compound	symmetry	functional	formation energy [eV/atom]
tetragonal Ta₃Nb	P4/mmm	SevenNet-0 (machine-learned potential)	-0.01
hexagonal HgPbS₂	P6̄m2	rev-vdW-DF2	-0.16
cubic Pt₂Th	Fd3̄m	r²SCAN+rVV10	-1.06
cubic Bi₄Fe₃O₆F₆	I4̄3m	PBE+U	-2.09